- GeI2LaY in R3m: DFT (r2SCAN) electron effective mass 0.41 m_e
- Br5Cl3Nb2 in Cm: r²SCAN+D3(BJ)-ATM electron effective mass 2.11 m_e
- Na4MgZnSi2O8 in P1: DFT (PBE) electron effective mass 0.43 m_e
- cadmium chloride CdCl2 in R-3m, ultrathin sheet, 3-layer-thick film: r²SCAN+D3(BJ) electron effective mass 0.40 m_e
- Al2AsSb in Pmm2: DFT (PBEsol) electron effective mass 0.22 m_e
- Cl3IN4Zr4, ultrathin sheet: DFT (PBEsol) electron effective mass 0.31 m_e
- BrFNa2 in P4/mmm: revPBE electron effective mass 0.44 m_e
- GaSSb3Se3Te2 in Cm: r²SCAN+D3(BJ) electron effective mass 0.24 m_e
- YBiAlGaO6 in R3: SCAN electron effective mass 0.47 m_e
- AsLaLuO8Ta in Cm: DFT (PBEsol) electron effective mass 0.99 m_e
- potassium sodium zinc fluoride KNaZn2F6 in Fm-3m: vdW-DF-C09 electron effective mass 0.45 m_e
- GaSc2InO6 in R3: DFT (PBEsol) electron effective mass 0.42 m_e
- Br2Cu6FI3 in P31m: GFN1-xTB (tight binding) electron effective mass 0.33 m_e
- beryllium zinc sulfide BeZn3S4 in P-43m: DFT (PBE) electron effective mass 0.22 m_e
- yttrium chloride YCl3 in C2/m, ultrathin sheet, layer number N = 1: rSCAN electron effective mass 1.70 m_e
- tungsten sulfide WS2 in P63/mmc: optB88-vdW electron effective mass 0.57 m_e